{"formula": "CdMg2S4Zn", "sg": "P3m1, #156", "case": "P3m1 ordering, 20% unlike pairs", "xc": "HSE06", "cell volume per atom [Å3/atom]": 23}
{"formula": "VRu2MoN4", "sg": "P3m1", "xc": "r2SCAN", "cell volume per atom [Å3/atom]": 10}
{"formula": "GeSi6C", "sg": "Amm2", "case": "+0.75% uniaxial strain along [001]", "xc": "MVS", "DOS within ~0.2 eV of EF [states/eV per atom]": 0.047}
{"formula": "BaSe4SrTi", "sg": "P21/m, #11", "xc": "vdW-DF3-opt1", "remark": "doubtful", "reciprocal of the direction-averaged inverse hole effective mass [mₑ]": 0.814}
{"formula": "GeHfMnRh", "sg": "F-43m, #216", "xc": "PET-OMat-S+D3(BJ) (machine-learned potential)", "remark": "without LO-TO splitting", "top zone-centre optical mode [cm^-1]": 247}
{"formula": "Mg2GeO4 (magnesium orthogermanate)", "sg": "I-42d, #122", "xc": "SG4", "remark": "doubtful", "reciprocal of the direction-averaged inverse hole effective mass [mₑ]": 3.158}
{"formula": "Co2Fe3Mn6Ni", "sg": "Cm, #8", "case": "Cm ordering, 67% unlike pairs", "xc": "HSEsol", "DOS within ~0.4 eV of EF [states/eV per atom]": 0.816}
{"formula": "Sr2AlNbO6 (strontium aluminum niobate)", "sg": "Fm-3m, #225", "xc": "PET-OMat-S (machine-learned potential)", "cell volume per atom [Å3/atom]": 12}
{"formula": "C5N4", "sg": "R3c, #161", "case": "under 3 GPa pressure", "xc": "r²SCAN+D3(BJ)", "cell volume per atom [Å3/atom]": 12}
{"formula": "Ba3Lu2O6", "sg": "I4/mmm, #139", "xc": "MS0", "heat of formation [eV atom⁻¹]": -3.2}
{"formula": "CH3GeNO", "sg": "Pnma, #62", "case": "under 2 GPa pressure", "xc": "HSE06+D3", "theoretical minimum vertical band gap [eV]": 6.606}
{"formula": "Ga2S2SeTeZn", "sg": "P1, #1", "case": "+1.6% uniaxial strain parallel to [001]", "xc": "RS-DDH", "onset of the high-absorption region (α ≥ 10/μm) [eV]": 3.142, "spectral reflectance at 589 nm [%]": 22.35, "n at 589 nm": 2.793, "extinction coefficient κ (λ = 589 nm)": 0.000, "n at 193 nm": 2.460, "extinction coefficient κ (λ = 193 nm)": 2.107}
{"formula": "hexagonal strontium nickelate", "sg": "P63/mmc, #194", "case": "+3% uniaxial strain parallel to [1-100]", "xc": "HISS", "theoretical energy gap [eV]": 3.7}
{"formula": "AlOTi2", "sg": "P63/mmc, #194", "xc": "MACE-MPA-0 (machine-learned potential)", "elastic stiffness c44 [GPa]": 111.5, "polycrystalline Poisson's ratio ν (Hill average)": 0.282, "vL (polycrystal) [km s⁻¹]": 7.939, "polycrystalline transverse sound velocity [km s⁻¹]": 4.376, "θD from the mean sound velocity [K]": 619.0}
{"formula": "In5Ga3P8", "sg": "C2/m", "xc": "PBEsol", "cell volume per atom [Å3/atom]": 19}
{"formula": "Pr2O2Se (praseodymium oxyselenide)", "sg": "P-3m1, #164", "xc": "r²SCAN+SOC", "DOS within ~0.2 eV of EF [states/eV per atom]": 1.107, "largest local magnetic moment (spin contribution) [μB]": 1.840, "largest orbital moment magnitude on any atom [μB]": 0.307}